Tantalum at the hafnium position next to scandium at the hafnium position in o-HfO2 (space group Pca21) (charge +1, spin 1/2, about C1 symmetry, nucleus: Sc with 7 O at 2.10 to 2.30 Å, part of the defect, 2.15 Å from the atom with the most spin) was studied in PBEsol on HSE06 geometries (remark: the electron may be partly the host's own), where its Voronoi spin population of the atom equals -0.010 electrons.